- AsC4P3Ti2V6 (space group Cm): PBEsol E_mix (ref. TiV3C2P2 and TiV3C2As2, both P3m1) 6.100 meV/atom